DFT results

HSE06 on r2SCAN geometries run on a-InGaZnO4 at a low density of 4.75 g/cm³, O atom (bonded to 1 Ga and 2 Zn at 1.81 to 1.99 Å), defect-free, quenched sample 6 (remark: such values missed their lab check; a learned potential made the glass) finished: quadrupole coupling C_Q of ¹⁷O = 5.58 MHz
HSE06 on r2SCAN geometries run on In2O3 (amorphous), O atom (bonded to 4 In; to 3 In without the defect; 3.33 Å from the defect) at an O vacancy (charge 0; the missing O was bonded to 3 In; nearest metals In at 1.8 Å, In at 1.8 Å, In at 2.5 Å, In at 3.4 Å and In at 3.7 Å) (remark: such values missed their lab check; a learned potential made the glass) finished: quadrupole coupling C_Q of ¹⁷O = 3.85 MHz
LAK on r2SCAN geometries run on amorphous In-Ga oxide (In:Ga = 3:1), O atom (bonded to 4 In; 3.33 Å from the defect) at interstitial H (charge +1; as a hydroxyl; nearest metals In at 2.4 Å, Ga at 2.7 Å, In at 2.7 Å, In at 2.8 Å and In at 2.9 Å) (remark: such values missed their lab check; a learned potential made the glass; the sign means little, as η is near 1) finished: quadrupole coupling C_Q of ¹⁷O = 1.70 MHz
r2SCAN run on amorphous In-Ga-Zn oxide (In:Ga:Zn = 1:2:1), O atom (bonded to 2 In and 1 Ga; 2.85 Å from the defect) at an O vacancy holding one H (charge -1; as H on metal; the missing O was bonded to 3 In and 1 Ga; nearest metals Ga at 2.3 Å, In at 2.3 Å, In at 2.4 Å, In at 2.5 Å and Zn at 3.1 Å) (remark: such values missed their lab check; a learned potential made the glass; it may ionize in a larger cell; metals trap two of the electrons, and in HSE06 such forms are almost never as stable as charge +1; includes a lasting rearrangement of the glass) finished: quadrupole coupling C_Q of ¹⁷O = -4.92 MHz, field-gradient asymmetry η = 0.87
LAK on r2SCAN geometries run on amorphous InGaZnO_x (In/Ga/Zn molar ratio 4/1/1), O atom (bonded to 1 In and 3 Zn; 2.83 Å from the defect) at interstitial H (charge -1; as H on metal; nearest metals In at 1.8 Å, Zn at 2.1 Å, In at 2.6 Å, Zn at 2.8 Å and In at 3.0 Å) (remark: such values missed their lab check; a learned potential made the glass; usually not the lowest form at this charge) finished: quadrupole coupling C_Q of ¹⁷O = -1.58 MHz
LAK on r2SCAN geometries run on amorphous InGaZnO_x (In/Ga/Zn molar ratio 5/1/3), O atom (bonded to 1 In and 3 Zn at 1.90 to 2.21 Å), defect-free, quenched sample 1 (remark: such values missed their lab check; a learned potential made the glass) finished: quadrupole coupling C_Q of ¹⁷O = -2.40 MHz
r2SCAN run on amorphous InGaZnO_x (In/Ga/Zn molar ratio 3/1/1), O atom (bonded to 2 In and 1 Zn; 3.09 Å from the defect) at interstitial H (charge -1; as H on metal; nearest metals In at 1.9 Å, In at 1.9 Å, Ga at 2.7 Å, Zn at 3.0 Å and Zn at 3.0 Å) (remark: such values missed their lab check; a learned potential made the glass; usually not the lowest form at this charge; includes a lasting rearrangement of the glass) finished: quadrupole coupling C_Q of ¹⁷O = 2.33 MHz, field-gradient asymmetry η = 0.46
LAK on r2SCAN geometries run on amorphous InGaZnO_x (In/Ga/Zn molar ratio 4/2/3), O atom (bonded to 2 In and 1 Ga; 3.46 Å from the defect) at interstitial H (charge -1; as a hydroxyl; nearest metals Zn at 2.4 Å, Zn at 2.6 Å, Ga at 2.7 Å, In at 2.8 Å and In at 2.8 Å) (remark: such values missed their lab check; a learned potential made the glass; metals trap two of the electrons, and in HSE06 such forms are almost never as stable as charge +1) finished: quadrupole coupling C_Q of ¹⁷O = 2.09 MHz
r2SCAN run on amorphous InGaZnO_x (In/Ga/Zn molar ratio 2/1/1), O atom (bonded to 3 In and 1 Zn at 2.05 to 2.29 Å), defect-free, quenched sample 3 (remark: such values missed their lab check; a learned potential made the glass) finished: quadrupole coupling C_Q of ¹⁷O = -2.83 MHz, field-gradient asymmetry η = 0.80
HSE06 on r2SCAN geometries run on amorphous In-Zn mixed oxide with a molar In-to-Zn ratio of 5:1, O atom (bonded to 3 In and 1 Zn at 1.95 to 2.56 Å), defect-free, quenched sample 1 (remark: such values missed their lab check; a learned potential made the glass) finished: quadrupole coupling C_Q of ¹⁷O = 2.55 MHz
r2SCAN run on amorphous InGaZnO_x (In/Ga/Zn molar ratio 3/1/2), O atom (bonded to 3 In and 1 Zn; 3.04 Å from the defect) at interstitial H (charge -1; as a hydroxyl; nearest metals Ga at 2.3 Å, In at 2.7 Å, In at 2.7 Å, Zn at 3.1 Å and In at 3.2 Å) (remark: such values missed their lab check; a learned potential made the glass; metals trap two of the electrons, and in HSE06 such forms are almost never as stable as charge +1; includes a lasting rearrangement of the glass) finished: quadrupole coupling C_Q of ¹⁷O = 2.03 MHz, field-gradient asymmetry η = 0.87
LAK on r2SCAN geometries run on amorphous InGaZnO_x (In/Ga/Zn molar ratio 2/3/1), O atom (bonded to 1 In and 2 Ga at 1.91 to 2.13 Å), defect-free, quenched sample 1 (remark: such values missed their lab check; a learned potential made the glass) finished: quadrupole coupling C_Q of ¹⁷O = 5.13 MHz